Computed values

Sc2TaMn [Imm2] by r2SCAN => polycrystalline transverse sound velocity 2.855 km s⁻¹, Debye temperature from elastic constants 357.5 K
monoclinic Rb2LaBiTe4 [P2/m], at 1 GPa by r2SCAN => polycrystalline transverse sound velocity 1.734 km s⁻¹, Debye temperature from elastic constants 169.5 K